Simulation summary

Calculations on RuTiSr2O6 in No. 225 with SevenNet-0 (machine-learned potential) yield a heat of formation of -2.50 eV per atom.
Calculations on SnGe2N4 in Fd-3m with PET-MAD-S 1.6 (machine-learned potential) yield a heat of formation of 0.00 eV per atom.
With HSE06 hybrid DFT, we obtain for Co3Ru7 in No. 187 (remark: doubtful) a heat of formation of 0.11 eV per atom.
Calculations on Cu3Ir2 in No. 166 with SOGGA (remark: doubtful: it includes the strain energy of another functional's geometry) yield a heat of formation of 0.08 eV per atom.
With DFT (PBEsol), we obtain for Ba3In2P4 in C2/m a heat of formation of -0.80 eV per atom.
With HSE06 hybrid DFT, we obtain for BeZn2STe2 in P63mc a heat of formation of -0.66 eV per atom.
With PET-MAD-S 1.6 (machine-learned potential), we obtain for Al3In2P4Sb in No. 160 a heat of formation of -0.44 eV per atom.
With r2SCAN+D3(BJ)+SOC, we obtain for ZnMgTe2 in No. 33 (remark: doubtful: it includes the strain energy of another functional's geometry) a heat of formation of -0.76 eV per atom.
Calculations on CdPbI4 in No. 12 with vdW-DF-cx (remark: doubtful: it includes the strain energy of another functional's geometry) yield a heat of formation of -0.97 eV per atom.
With SevenNet-0 (machine-learned potential), we obtain for Ta4Se5S3 in No. 8 (remark: doubtful: it includes the strain energy of another functional's geometry) a heat of formation of -0.89 eV per atom.
Calculations on PdRbCsSe2 in No. 44 with DFT-LDA (remark: doubtful: it includes the strain energy of another functional's geometry) yield a heat of formation of -0.91 eV per atom.
Calculations on Ag4LaMg8 in No. 139 with PBEsol+D3(BJ) (remark: doubtful: it includes the strain energy of another functional's geometry) yield a heat of formation of -0.18 eV per atom.
With HSE06 hybrid DFT, we obtain for InAg2Sr2 in No. 15 (remark: doubtful: it includes the strain energy of another functional's geometry) a heat of formation of -0.35 eV per atom.
Calculations on Y2La4C3Se3 in No. 12 with DFT (PBEsol) yield a heat of formation of -1.05 eV per atom.
With RPA@r2SCAN, we obtain for Al2Nb2C3 in C2/m a heat of formation of -0.07 eV per atom.
With DFT (PBEsol), we obtain for Hg4MgO5 in No. 87 a heat of formation of -0.72 eV per atom.
With r2SCAN+D3(BJ), we obtain for Zn2CuTi3 in No. 123 a heat of formation of -0.17 eV per atom.
With rMS-RPBEl, we obtain for Sn2Hg2Cu4SeSTe6 in No. 8 (remark: doubtful: it includes the strain energy of another functional's geometry) a heat of formation of -0.15 eV per atom.
Calculations on CuAgHf2 in No. 99 with r2SCAN+SOC (remark: doubtful: it includes the strain energy of another functional's geometry) yield a heat of formation of -0.12 eV per atom.
Calculations on AgAu4Nb in No. 123 with HSE06 hybrid DFT (remark: doubtful: it includes the strain energy of another functional's geometry) yield a heat of formation of -0.08 eV per atom.
With LAK, we obtain for Nb2Ta2Se3S3 in No. 6 (remark: doubtful: it includes the strain energy of another functional's geometry) a heat of formation of -1.00 eV per atom.
Experiment gives In2Te5 (phase not stated) a formation enthalpy of -175.3 kJ/mol (298.15 K). Calculations on In2Te5 in No. 12 with rev-vdW-DF2 yield a heat of formation of -0.20 eV per atom.
With HSE06 hybrid DFT, we obtain for BiSnInMg in No. 99 (remark: doubtful: it includes the strain energy of another functional's geometry) a heat of formation of -0.03 eV per atom.
Calculations on NbMoSi in Pnma with HSE06 hybrid DFT (remark: doubtful: it includes the strain energy of another functional's geometry) yield a heat of formation of -0.57 eV per atom.
With DFT-LDA, we obtain for Al5Ni2TaTi2 in No. 127 (remark: doubtful: it includes the strain energy of another functional's geometry) a heat of formation of -0.44 eV per atom.
Calculations on Pb3Hg2Mg2GeAs8 in No. 5 with GAM yield a heat of formation of 0.15 eV per atom.
With r2SCAN meta-GGA, we obtain for Ge2SbTeSe2 in No. 6 (remark: doubtful: it includes the strain energy of another functional's geometry) a heat of formation of -0.07 eV per atom.
With HSE06 hybrid DFT, we obtain for Zr8C3N2 in No. 12 (remark: doubtful: it includes the strain energy of another functional's geometry) a heat of formation of -1.15 eV per atom.
Calculations on TiV2 in P63/mmc with PET-OMAD-S (machine-learned potential) yield a heat of formation of 0.04 eV per atom.
With BEEF-vdW, we obtain for BiPd12Y2Sb in No. 139 a heat of formation of -0.58 eV per atom.
Calculations on Zn3Au4Pd2Mg3 in No. 44 with SevenNet-0 (machine-learned potential) (remark: doubtful: it relaxed to a cell whose proportions differ from the given one's by over 8%) yield a heat of formation of -0.51 eV per atom.
Calculations on CuScSe2 in No. 156 with MACE-MPA-0 (machine-learned potential) yield a heat of formation of -1.11 eV per atom.